Simulation summary

calcite-type vanadium borate, gap: own, wavelength: 589, thickness: 500 by r2SCAN+U with independent particles and r2SCAN+U's gap, at long wavelengths => n(0) (IPA) 2.16, static birefringence Δn (IPA) 0.056
Na4CaCd3Zr2O10 (space group P-1), gap: HSE06, wavelength: 589, thickness: 500 by r2SCAN with independent particles and HSE06's gap, at long wavelengths => n(0) (IPA) 1.92, static birefringence Δn (IPA) 0.070